Simulation summary

| compound | space group | method | remark | K/μ | longitudinal speed of sound [km/s] | shear sound velocity [km/s] | average sound velocity [km/s] | Debye characteristic temperature [K] | minimum lattice thermal conductivity κ_min [W/m·K] |
|---|---|---|---|---|---|---|---|---|---|
| GdCu₄In | F4̄3m | DFT-r2SCAN | metallic, and in good metals electrons carry most of the heat | 2.08 | 4.47 | 2.42 | 2.70 | 321 | 0.83 |
| Na4MoO2N2 | P-1 | DFT-r2SCAN | - | 1.98 | 5.41 | 2.97 | 3.31 | 401 | 1.0 |
| C6H4BF3O2 | P-1 | r²SCAN+rVV10 | - | 1.87 | 3.66 | 2.05 | 2.28 | 315 | 0.93 |
| CoNi₂Al₃ | P4/mmm | DFT-r2SCAN | metallic, and in good metals electrons carry most of the heat | 1.79 | 7.12 | 4.03 | 4.48 | 588 | 1.6 |
| Nb₅Mo₄Rh | P4/mmm | DFT-r2SCAN | metallic, and in good metals electrons carry most of the heat | 3.00 | 5.85 | 2.81 | 3.16 | 369 | 0.98 |
| Ti₅SnSi₂ | I4/mcm | DFT-r2SCAN | metallic, and in good metals electrons carry most of the heat | 1.69 | 6.57 | 3.78 | 4.20 | 490 | 1.2 |
| CaRhRuO₆ | P3̄1c | DFT-r2SCAN | - | 2.42 | 5.81 | 3.00 | 3.36 | 430 | 1.2 |
| Hf₂ZrIr₉ | P4/mmm | DFT-r2SCAN | metallic, and in good metals electrons carry most of the heat | 1.78 | 5.15 | 2.92 | 3.24 | 388 | 0.99 |
| Mg4Pt7Si6 | Im-3m | DFT-r2SCAN | metallic, and in good metals electrons carry most of the heat | 1.85 | 5.16 | 2.89 | 3.22 | 386 | 0.99 |
| Mg₆PdPt | R3̄m | DFT-r2SCAN | metallic, and in good metals electrons carry most of the heat | 2.59 | 4.64 | 2.34 | 2.63 | 301 | 0.77 |
| C₁₆H₁₆Cl₂N₄O₆ | P1̄ | r²SCAN+rVV10 | - | 2.59 | 3.92 | 1.98 | 2.22 | 303 | 0.92 |
| TiPt₇Ge₂ | I4/mmm | DFT-r2SCAN | metallic, and in good metals electrons carry most of the heat | 2.96 | 4.39 | 2.12 | 2.38 | 281 | 0.76 |
| scheelite scandium orthovanadate | - | DFT-r2SCAN | - | 3.31 | 7.59 | 3.52 | 3.97 | 541 | 1.7 |
| La(BF₄)₃ | P6₃/m | DFT-r2SCAN | - | 2.02 | 3.29 | 1.80 | 2.01 | 252 | 0.68 |
| Y₃ScIr₄ | P4/mmm | DFT-r2SCAN | metallic, and in good metals electrons carry most of the heat | 2.75 | 4.32 | 2.14 | 2.40 | 267 | 0.67 |
| dipotassium magnesium dicarbonate (K₂Mg(CO₃)₂) | R3̄m | DFT-r2SCAN | - | 2.35 | 5.99 | 3.12 | 3.50 | 455 | 1.3 |